Simulation summary

Q: What does r²SCAN+rVV10 give for the (112) surface of aluminum bismuth arsenide Al<sub>2</sub>BiAs (No. 115)?
A: The ionization energy is 4.87 eV.

Task: estimate the r²SCAN+rVV10 result for the (110) surface of thorium tantalum oxide ThTa<sub>2</sub>O<sub>7</sub> (No. 74).
Answer: ionization energy 7.05 eV